Computed values

Q: What does r²SCAN give for CaAs2Se4 (space group P21/c)?
A: The heat of formation is -0.67 eV per atom.